Simulation summary

At the LAK on r2SCAN geometries level, an O atom (bonded to 3 Ga; 3.05 Å from the defect) at an O vacancy with one H 3.0 Å away (charge -1; as H on metal; the missing O was bonded to 3 Ga; the metals nearest to the vacant site are Ga at 1.0 Å, Ga at 1.8 Å, Ga at 2.5 Å, Ga at 3.0 Å and Ga at 3.2 Å) in non-crystalline Ga₂O₃ (remark: such values missed their lab check; a learned potential made the glass; metals trap two of the electrons; includes a lasting rearrangement of the glass) shows a NQCC C_Q for ¹⁷O of 5.62 MHz.
According to DFT-PBEsol, a single F adatom on V(110) (remark: not checked against measurements) has an Eb of the adatom relative to the free atom (negative = bound) of -6.252 eV.
At the rev-vdW-DF2 level, the elementary step SiH₂I₂* → SiH₂I* + I* on the Si termination of Mo₃Si(110) at 14.8 nm⁻² F precoverage (surface cell area 1.35 nm²) (remark: this method missed its lab check on clean surfaces' barriers; the layer has a lower arrangement that the search missed; the surface itself rearranges; counts from the reactant's rearranged layer; the top may be too high, as its layer is in a higher form than the reactant's; may include a further rebuilding of the surface; only an estimate, as no saddle converged; it binds differently on the clean surface) shows a transition-state energy relative to that on the clean surface, both referenced to the gas phase of 3.60 eV.
At the LAK on r2SCAN geometries level, an O atom (bonded to 3 Ga; 3.58 Å from the defect) at interstitial H (charge +1; as a hydroxyl; nearest metals Ga at 2.5 Å, Ga at 2.6 Å, Ga at 2.6 Å, Ga at 2.7 Å and Ga at 3.3 Å) in amorphous Ga-Zn oxide (Ga:Zn = 5:1) (remark: such values missed their lab check; a learned potential made the glass; includes a lasting rearrangement of the glass) shows a NQCC C_Q for ¹⁷O of 4.43 MHz.